DFT-HSE06 gives TiTaRu₄AlSi in R3m, no. 160 a calculated E_gap of 0.59 eV.
DD-r2SCANH predicts that Ca₂Mg(CO₃)₃ in Cc, no. 9 has a calculated E_gap of 9.67 eV.
DFT-HSE06 gives TiSn3O6 in R3 a calculated E_gap of 2.47 eV.
DFT-HSE06 predicts that CuHgZnAlTe₄ in I4̄, no. 82 has a calculated E_gap of 1.52 eV.